compound & space group & case & method & remark & total spin magnetic moment of the cell [μ_B] & maximum atom-resolved spin moment [μ_B] \\
\hline
AlIn$_{2}$N$_{3}$ & P3m1 & substitutional germanium on the nitrogen site (next to 4 In), 16.7% Ge substitution & GGA-PBEsol & doubtful & 0.197 & 0.036 \\